DFT results

rev-vdW-DF2 run on FeI2 (ferrous iodide) (P-3m1), ultrathin sheet, 2-layer slab finished: average nearest-neighbor distance ⟨dNN⟩ = 2.803 Å, thickness between the outermost atoms = 9.977 Å, mean interlayer distance = 6.731 Å
DFT (PBE) run on CuZnSn (Fmmm), (110) surface, 9.1 Å thick finished: average nearest-neighbor distance ⟨dNN⟩ = 2.586 Å, separation of the film's two opposite outermost atomic planes = 8.350 Å, shortest nearest-neighbor distance = 2.451 Å
DFT (PBEsol) run on hexagonal close-packed technetium, (10-10) surface, 4.7 Å thick finished: average nearest-neighbor distance ⟨dNN⟩ = 2.575 Å, separation of the film's two opposite outermost atomic planes = 2.886 Å, shortest nearest-neighbor distance = 2.575 Å
DFT (PBE) run on In2S2Se (C2), (100) surface, 14.8 Å thick finished: average nearest-neighbor distance ⟨dNN⟩ = 2.571 Å, separation of the film's two opposite outermost atomic planes = 13.36 Å, shortest nearest-neighbor distance = 2.508 Å
DFT (PBEsol) run on ZrPtGe2 (Pmn21), (100) surface, 6.1 Å thick finished: average nearest-neighbor distance ⟨dNN⟩ = 2.629 Å, separation of the film's two opposite outermost atomic planes = 4.491 Å, shortest nearest-neighbor distance = 2.529 Å
rev-vdW-DF2 run on α-molybdenum ditelluride, ultrathin sheet, 3-layer slab finished: average nearest-neighbor distance ⟨dNN⟩ = 2.732 Å, thickness between the outermost atoms = 17.79 Å, mean interlayer distance = 7.085 Å
DFT (PBEsol) run on Cu3Se2 (P-421m), (100) surface, 6.2 Å film finished: average nearest-neighbor distance ⟨dNN⟩ = 2.322 Å, separation of the film's two opposite outermost atomic planes = 5.954 Å, shortest nearest-neighbor distance = 2.301 Å
DFT (PBEsol) run on thortveitite-type magnesium pyroarsenate, (110) surface, 5.1 Å thick finished: average nearest-neighbor distance ⟨dNN⟩ = 1.748 Å, separation of the film's two opposite outermost atomic planes = 4.248 Å, shortest nearest-neighbor distance = 1.674 Å
DFT (PBEsol) run on Co (cobalt) (Fm-3m), (110) surface, 8.6 Å thick finished: average nearest-neighbor distance ⟨dNN⟩ = 2.358 Å, separation of the film's two opposite outermost atomic planes = 7.121 Å, shortest nearest-neighbor distance = 2.329 Å
DFT (PBEsol) run on FeCoPt (P3m1), (11-20) surface, 6.6 Å thick finished: average nearest-neighbor distance ⟨dNN⟩ = 2.396 Å, separation of the film's two opposite outermost atomic planes = 5.305 Å, shortest nearest-neighbor distance = 2.277 Å
DFT (PBE) run on TiSi (Cmmm), (010) surface, 16.7 Å film finished: average nearest-neighbor distance ⟨dNN⟩ = 2.641 Å, separation of the film's two opposite outermost atomic planes = 14.70 Å, shortest nearest-neighbor distance = 2.640 Å
DFT (PBE) run on RuIr (P-6m2), (11-20) surface, 9.6 Å thick finished: average nearest-neighbor distance ⟨dNN⟩ = 2.609 Å, separation of the film's two opposite outermost atomic planes = 7.940 Å, shortest nearest-neighbor distance = 2.586 Å